Computed values

hexagonal WC | DFT (PBE) | density of states N(E) averaged over approximately E_F ± 0.2 eV: 0.146 states/eV per atom
In8Se5S3 in P3m1, No. 156 | DFT-LDA (remark: doubtful: it includes the strain energy of another functional's geometry) | ΔH_f: -0.53 eV per atom
EuCu5Sn in P63/mmc, No. 194 | PBE+U | a: 5.136 angstrom | cell length c: 20.35 angstrom
Ni2GeSi in Pmc21, No. 26 | DFT-LDA | density of states N(E) averaged over approximately E_F ± 0.2 eV: 0.304 states/eV per atom
Mg2NCl in R-3m, No. 166, +1.5% shear strain between [11-20] and [1-100] | DFT-LDA (remark: doubtful) | hole effective mass (harmonic mean over directions): 0.696 mₑ
La2LuAlO6 in P-6m2 | HSE06@PBE | calculated E_g^dir: 5.238 eV
InGa2P3 in P3m1, +1.5% biaxial strain in the (0001) plane | DFT (PBEsol) | volume: 22.3 A^3/atom
TaNbC2 in P-6m2 | PET-OMat-S (machine-learned potential) | volume: 11.7 A^3/atom
Hg2SSe in P63mc, No. 186 | DFT (PBE) | a: 4.337 angstrom | cell length c: 14.20 angstrom | ρ: 7.355 g/cm³ | average nearest-neighbor distance ⟨d_NN⟩: 2.630 angstrom
SnC in I-4m2, No. 119 | DFT (PBE) (remark: doubtful: it includes the strain energy of another functional's geometry) | ΔH_f: 1.37 eV per atom
α-berlinite (AlPO4) | DFT (PBE) | ρ: 2.460 g/cm³ | average nearest-neighbor distance ⟨d_NN⟩: 1.578 angstrom | a: 5.054 angstrom | cell length c: 11.16 angstrom | mean distance d_avg of the 4 nearest atoms from the P site: 1.543 angstrom [experimental value: density 2.566 g/cm³ (trigonal, 293 K), a = 4.9 Å (quartz type (C8))]
MoReSe4, nanosheet | DFT (PBE) | a: 3.245 angstrom | cell length b: 5.788 angstrom | average nearest-neighbor distance ⟨d_NN⟩: 2.524 angstrom | geometric thickness (center to center of the outermost atoms): 3.574 angstrom